Simulation summary

[PBEsol] magnesium zinc silicide MgZnSi (Pmmn), (2,2) superlattice: incompressibility = 66 GPa
[PBEsol] tantalum titanium silicide TaTiSi (P4/mbm), (1,1) superlattice: ΔE_f = -0.70 eV per atom
[r2SCAN+rVV10] TiRhNi4 intermetallic (F-43m): electronic density of states near the Fermi level (within about 0.4 eV) = 1.244 states/eV per atom
[AM05] MoWAl10 intermetallic (P321), (2,2) superlattice (remark: doubtful: it includes the strain energy of another functional's geometry): ΔE_f = -0.20 eV per atom
[r2SCAN] InGa2AsPSb (Pmn21), 2 + 2 superlattice (remark: doubtful: the gap is so narrow that the bands may be inverted): m_e* = 0.04 m0
[PET-OMat-S (machine-learned potential)] Co2PdNi3 (P3m1): incompressibility = 185 GPa
[MACE-MPA-0 (machine-learned potential)] MnVRh2 (P4/mmm), 4 + 4 superlattice: ΔE_f = -0.26 eV per atom
[HSE06] vanadium molybdenum germanide VMoGe4 (Cmme), (2,2) superlattice: theoretical band gap E_g = 0.00 eV
[PET-OMat-S (machine-learned potential)] TaIr intermetallic (P4/mmm): ΔE_f = -0.59 eV per atom
[r2SCAN] NbMoIr2Co4 intermetallic (Pm), (1,1) superlattice: cell volume per atom = 12.7 Å³/atom
[PET-OMat-S (machine-learned potential)] lithium samarium telluride LiSmTe2 (R-3m): ΔE_f = -1.31 eV per atom
[PET-OMat-S (machine-learned potential)] MgFePdPt (Pmmm), 1 + 1 superlattice: cell volume per atom = 15.0 Å³/atom